DFT results

Boltzmann equation in r2SCAN run on zircon-type ScAsO4, temperature: 300 finished: Tr(κ_L)/3 at 300 K from DFT (r2SCAN) and the Boltzmann transport equation = 10.30 W/(m·K), minimum principal component of κ_ph(300 K) from the BTE at the r²SCAN level = 9.50 W/(m·K), κ_L anisotropy (max/min) at 300 K from the r²SCAN phonon BTE = 1.25, average phonon broadening relative to mode frequency at 300 K from the BTE with the r2SCAN functional = 1.65 %, coherence fraction κ_C/(κ_P + κ_C) at 300 K from r2SCAN BTE calculations = 4.83 %
r2SCAN+rVV10 run on AgCuMgAlSe4 (space group I-4, No. 82), wavelength: 1064, thickness: 10 finished: polarised reflectance contrast ΔR at 1064 nm = 41 points